pristine (110) face of NiAl, ordered monolayer of the amine C10H6F17N (R-NH2 → RNH2*, R = 1H,1H,2H,2H-perfluorodecyl), 2.89 molecules per nm², 1 per cell by rev-vdW-DF2 -> number of gauche defects in the chains 0 per cell, mean molecule–substrate bond count 1 per molecule, N–Al adsorption bond length (N of the molecule, Al of the surface) 2.11 angstrom
amorphous indium-gallium oxide (1:2 In:Ga), O atom (bonded to 2 In and 1 Ga; 3.74 Å from the defect) at interstitial H (charge -1; as a hydroxyl; nearest metals Ga at 2.3 Å, Ga at 2.5 Å, Ga at 2.5 Å, Ga at 2.6 Å and In at 3.0 Å) by HSE06 on r²SCAN geometries (remark: such values missed their lab check; a learned potential made the glass; metals trap two of the electrons, and in HSE06 such forms are almost never as stable as charge +1; includes a lasting rearrangement of the glass) -> nuclear quadrupole coupling constant C_Q of ¹⁷O 5.90 MHz
a-In–Ga–Zn–O with cation ratio In:Ga:Zn = 1:3:2, O atom (bonded to 2 Ga; 3.28 Å from the defect) at an O vacancy holding one H (charge +1; as H on metal; the missing O was bonded to 2 In and 1 Ga; nearest metals In at 1.9 Å, In at 2.1 Å, Ga at 2.8 Å, Zn at 3.3 Å and Ga at 3.4 Å) by DFT (r2SCAN) (remark: such values missed their lab check; a learned potential made the glass) -> nuclear quadrupole coupling constant C_Q of ¹⁷O -5.07 MHz, ηQ 0.82
C (Fd-3m), Ni on C's site, charge 0, spin 1, about C3v symmetry by DD-PBE0 on HSE06 geometries -> sum of C atomic spin populations 1.21 electrons, sum of Ni atomic spin populations 0.79 electrons
α-cristobalite SiO2(101) with 4.9 single silanols per nm², band of the Si-O stretch of OH bonded to Hf and Si (one mode per cell) at the reacting site after the step O-SiMe3* + HfCl4 → O-HfCl3* + SiMe3Cl (earlier: SiMe3(NMe2) binds at O-H and loses NMe2 as HNMe2), 1.6 nm² cell by r²SCAN+rVV10 (remark: the product may have lower forms) -> mean bond length ⟨r⟩ of the stretching bonds 1.675 angstrom, Cartesian interatomic force constant along the bond 18.7 eV/Å²
monoclinic hafnium dioxide, H_i–Ba_Hf center, charge 0, spin 1/2, about C1 symmetry, nucleus: O with 3 Hf at 2.00 to 2.88 Å, 1 O at 2.04 Å and 1 Ba at 2.44 Å, 2.04 Å from the atom with the most spin by hybrid DFT (HSE06) (remark: this charge is never the stable one) -> ¹⁷O HFC principal value Aii (lowest in magnitude) 3.29 MHz, ¹⁷O A-tensor eigenvalue of intermediate magnitude 4.95 MHz, ¹⁷O principal hyperfine coupling constant (largest in magnitude) -212 MHz, core spin-polarisation contribution to A_iso(¹⁷O) 61.7 MHz
α-Al2O3 (R-3c), Re on Al's site, net spin 1 μB at charge -3 and 0 μB at charge -4 by DD-r²SCAN (remark: one charge is never the lowest (negative U); an unsure charge correction; such values missed their lab check) -> Franck–Condon energy EFC in final charge state -3, from the ground-state geometry of initial charge state -4 1.44 eV, mean number of phonons emitted (Huang–Rhys factor) on relaxing in charge state -3 from the charge -4 geometry 38, ħΩ (charge -3, -3/-4 configuration coordinate) 30 meV, Franck–Condon energy EFC in final charge state -4, from the ground-state geometry of initial charge state -3 1.28 eV, mean number of phonons emitted (Huang–Rhys factor) on relaxing in charge state -4 from the charge -3 geometry 27, ħΩ (charge -4, -3/-4 configuration coordinate) 38 meV
gaseous Ni(CO)3(CNMe), name: tricarbonyl(methyl isocyanide)nickel by binary-encounter-Bethe (BEB) theory on Hartree-Fock orbitals with an ωB97M-V threshold (remark: not checked against measurements; its ionization threshold is unsure) -> total electron impact ionisation cross-section at 8 eV 0.0784 Å², total electron impact ionisation cross-section at 10 eV 0.414 Å², total electron impact ionisation cross-section at 12 eV 0.807 Å², total electron impact ionisation cross-section at 15 eV 1.55 Å², total electron impact ionisation cross-section at 20 eV 3.83 Å²
cubic gallium(III) arsenide (F-43m), substitutional Se on the As site at the As-core 30° Shockley partial, Burgers vector 1/6⟨112⟩, line along ⟨110⟩, glide plane (111), core structure: glide set, with its core atoms paired along the line, one defect per 16.0 Å of line by DFT (r2SCAN) (remark: this method missed its lab check in Si; includes the potential of a charged line, which depends on the cell) -> dislocation binding energy for a Fermi level 0.1 eV above the valence band maximum, positive if attractive -0.03 eV, dislocation binding energy for a Fermi level 0.65 eV above the valence band maximum, positive if attractive 1.04 eV
Si–N bond rupture upon H3PO4 attack on the silicon nitride model compound Si(NH2)3-NH2 in aqueous media, 2 further explicit waters, etchant at 1 mol/L, an alternative to the lowest path found, associative path by r²SCAN-D4/SMD//B3LYP-D4 (remark: this method missed its lab check; ωB97M-V's Si-N barriers are far below those from measured etch rates) -> activation free energy at 25 °C (largest rise from the reactants or any earlier minimum) 54.2 kJ mol⁻¹
Pca2₁ Hf0.5Zr0.5O2 with Ba on 3.12% and Ta on 6.25% of the cation sites, stress-free, one quasi-random Zr15Hf14Ta2BaO64 cell by r²SCAN+rVV10 -> volume per cation 33.85 Å³, mean polar off-site displacement of the anion sublattice from fluorite 0.292 angstrom
a-InGaZnO4 obtained at a quenching rate of 3 K ps⁻¹, O atom (bonded to 1 In and 2 Ga; 1.99 Å from the defect) at an O vacancy (charge +2; the missing O was bonded to 2 In and 1 Ga; nearest metals Ga at 2.3 Å, In at 2.5 Å, Zn at 2.6 Å, In at 2.9 Å and Zn at 3.2 Å) by DFT (r2SCAN) (remark: such values missed their lab check; a learned potential made the glass; includes a lasting rearrangement of the glass) -> nuclear quadrupole coupling constant C_Q of ¹⁷O 4.43 MHz, ηQ 0.25
one adsorbed In atom on the bare (10-10) surface of AlN by rev-vdW-DF2 (remark: the same calculation in r2SCAN+rVV10 missed its lab check on barriers) -> minimum activation energy for surface diffusion by hopping 0.093 eV, activation energy for adatom hopping in the second easiest direction 0.801 eV
amorphous Ga-Zn oxide (Ga:Zn = 5:1), Ga atom (bonded to 4 O; to 5 O without the defect; 3.70 Å from the defect) at interstitial H (charge -1; as a hydroxyl; nearest metals Ga at 2.3 Å, Ga at 2.6 Å, Ga at 2.7 Å, Zn at 3.0 Å and Ga at 3.2 Å) by DFT (r2SCAN) (remark: such values missed their lab check; a learned potential made the glass; metals trap two of the electrons; includes a lasting rearrangement of the glass) -> ⁷¹Ga quadrupole coupling constant (C_Q) -19.7 MHz, ηQ 0.79
orthorhombic titanium disilicide (Cmcm), point defect Ta_Si, the lowest of the inequivalent sites by DFT (r2SCAN) (remark: not checked against measurements) -> solution energy of Ta relative to bulk Ta and bulk Si 1.13 eV
Cl atom transfer from adsorbed Al(C2H5)2Cl to the Al-terminated Ni2Al3(10-11) surface, leaving Al(C2H5)2* by r²SCAN+rVV10//rev-vdW-DF2 (remark: this method puts whole depositions too far uphill) -> energy of reaction with all species adsorbed separately -0.31 eV